Calculated properties

DFT-HSE06 run on Mn2Fe4Ga2C (P4/mmm) finished: bulk modulus K = 101 GPa
DFT-PBEsol run on Zn3Pt4Ta (P4/mmm, tetragonal) finished: bulk modulus K = 213 GPa
EAM (force field) run on Ag6Cu2Pd (Immm, orthorhombic) finished: bulk modulus K = 116 GPa
DFT-PBEsol run on Fr4RbBr5 (Immm) finished: bulk modulus K = 12 GPa